DFT results

A neutral oxygen monovacancy (next to 1 Bi and 3 Pb) in PbBiO<sub>2</sub>F (No. 11) (30-atom cell, from the pure elements) was studied in SevenNet-l3i5 (machine-learned potential), where its defect formation energy equals 3.43 eV.
Within PET-OMAD-S (machine-learned potential), SrCa<sub>8</sub>Bi<sub>6</sub> (No. 148) is found to have a bulk modulus of 28 GPa.
Within GGA-PBEsol, the (100) face of Ca<sub>4</sub>LaSe<sub>5</sub> (No. 139) (8.3 Å film) is found to have a work function of 2.67 eV.
Within vdW-DF2, a film with its surfaces parallel to the (110) planes of Hf<sub>5</sub>RuRh<sub>4</sub> (about 9 Å thick, with Cu for the outermost Rh) is found to have a work function of 3.63 eV.
Neutral oxygen at an interstitial site in Ti<sub>2</sub>CdC MAX phase (32-atom cell) was studied in HSE, where its density of states within about 0.4 eV of the Fermi level equals 0.388 states/eV per atom.
Within SevenNet-0 (machine-learned potential), Ti substituting for Tl in Li2AgTlCl6 (R3) (1 in 4) is found to have a substitution energy of -4.66 eV.
Within rev-vdW-DF2, Cu<sub>2</sub>VSeS<sub>3</sub> (No. 8) is found to have a calculated band gap of 0.00 eV.
Within GGA-PBEsol, the (010) surface of TaNbCo2 (P21/m) (5.9 Å film) is found to have a density of states within about 0.2 eV of the Fermi level of 1.111 states/eV per atom.
Neutral nitrogen at an interstitial site in RuRhAl<sub>12</sub> (No. 38) (28-atom cell) was studied in BEEF-vdW, where its density of states within about 0.4 eV of the Fermi level equals 0.286 states/eV per atom.
Within r²SCAN, TiW<sub>6</sub> (No. 166) is found to have a lattice constant a of 4.468 Å and a lattice constant c of 19.23 Å.
Hf<sub>2</sub>Zr<sub>5</sub>TaON<sub>7</sub> (No. 1) (close pair) was studied in GGA-PBEsol (remark: doubtful: the reference from which the result counts may be unsound), where its interaction energy of the pair (negative for attraction) equals 0.260 eV.
Ir2Rh (P-3m1) was studied in PBEsol+DMFT, where its calculated band gap equals 0.00 eV.
A neutral lanthanum monovacancy (next to 2 Bi, 1 Co, 4 La and 3 Sn) in La<sub>4</sub>CoSnBi (No. 11) (28-atom cell) was studied in r²SCAN, where its mean outward shift of the defect site's first shell of neighbours equals 0.069 Å and its largest shift of a host atom equals 0.375 Å.
Within r²SCAN, Sb substituting for Te (4-fold site) in CsAlTe2 (C2) (1 in 16) is found to have a net spin moment of the cell of 1.001 μB and a largest spin moment on one atom of 0.308 μB.
Within PET-MAD-S 1.6 (machine-learned potential), Zr<sub>2</sub>NbTi<sub>3</sub>Ge<sub>2</sub>Si (No. 38) is found to have an energy of formation of -0.78 eV per atom.
Within GGA-PBEsol, a neutral hydrogen monovacancy in H<sub>4</sub>MnO<sub>2</sub>Cl<sub>2</sub> (No. 12) (36-atom cell) (remark: not the ground state; doubtful: two programs disagree under PBEsol) is found to have a largest spin moment on one atom of 4.459 μB.
RuPt<sub>2</sub> (No. 139) was studied in OFR2, where its volume equals 14.5 Å³ per atom.
Within r²SCAN, UNi<sub>2</sub>P<sub>2</sub> (No. 139) is found to have a density of states within about 0.4 eV of the Fermi level of 0.943 states/eV per atom, a spin polarisation near the Fermi level of 47.13 % and a largest spin moment on one atom of 2.118 μB.
The (100) face of RuRhNi<sub>2</sub> (No. 119) (7.2 Å film) was studied in BLYP, where its density of states within about 0.2 eV of the Fermi level equals 1.779 states/eV per atom.
Indium replacing palladium in Ag<sub>2</sub>PdSn (No. 187) (1 in 9) was studied in PET-OMat-S (machine-learned potential), where its substitution energy equals -0.91 eV.
Within MS-B86bl, ordered Ga<sub>0.4</sub>Al<sub>0.6</sub>N (No. 44) is found to have a mean electron mass of 0.25 electron masses.
Within r²SCAN, the (101) face of LaRu<sub>2</sub>Sb<sub>2</sub> (No. 139) (12.3 Å film) is found to have a surface energy of 1.26 J/m².
Within EAM (force field), TaW5Mo4 (P4/mmm) (remark: without LO-TO splitting) is found to have a top optical phonon of 239 cm⁻¹.
Within optB88-vdW, a (111) film of VPd3 (about 11 Å thick, with Zn for the outermost Pd) is found to have a density of states within about 0.2 eV of the Fermi level of 1.170 states/eV per atom, a spin polarisation near the Fermi level of 63.83 % and a largest spin moment on one atom of 2.479 μB.
Within LDA, SrAu<sub>5</sub>Ga (No. 119) is found to have a density of states within about 0.2 eV of the Fermi level of 0.318 states/eV per atom.
The (100) face of Ir<sub>3</sub>Cu<sub>4</sub>Al<sub>3</sub> (No. 10) (16.9 Å film) was studied in GGA-PBEsol, where its density of states within about 0.2 eV of the Fermi level equals 0.476 states/eV per atom.
Lu substituting for Sc in ScO2 (C2/m) (1 in 8) was studied in GGA-PBEsol, where its substitution energy equals 0.08 eV.
Selenium replacing phosphorus (site 3 of 4) in Hf<sub>4</sub>Ni<sub>3</sub>P<sub>8</sub> (No. 115) (12.5% Se) was studied in r²SCAN, where its lattice constant a equals 3.578 Å, its lattice constant c equals 17.74 Å, its mean distance from the doped site to its 2 nearest neighbours equals 2.342 Å and its change in volume per atom equals 2.450 %.
Pb substituting for Nb in HfNb2Mo (P4/mmm) (1 in 16) was studied in GGA-PBEsol, where its substitution energy equals 0.65 eV.
The (11-20) face of Sc<sub>4</sub>Pt<sub>2</sub>CuZn (No. 166) (11.5 Å film) was studied in HSE (remark: doubtful: it includes the strain energy of another functional's geometry), where its surface energy equals 1.34 J/m².
Niobium replacing scandium (8-fold site) in Sc<sub>5</sub>Si<sub>3</sub> (No. 193) (1 in 30) was studied in r²SCAN, where its substitution energy equals 0.50 eV.
Within r²SCAN+SOC, the (110) face of CaLa<sub>5</sub> (No. 123) (10.3 Å film) is found to have a density of states within about 0.2 eV of the Fermi level of 1.675 states/eV per atom.